{"formula": "Ba2SrRu3O9", "sg": "P4/mmm", "xc": "MACE-MPA-0 (machine-learned potential)", "ΔEf [eV per atom]": -1.87}
{"formula": "cubic Rb2TeBrF6", "sg": "#225", "xc": "r2SCAN meta-GGA", "ΔEf [eV per atom]": -2.19}
{"formula": "rhombohedral Y2Cr5Mn", "sg": "#160", "xc": "DFT (PBE)", "ΔEf [eV per atom]": 0.28}
{"formula": "tetragonal scandium orthotantalate", "sg": "#115", "xc": "r2SCAN meta-GGA", "ΔEf [eV per atom]": -3.34}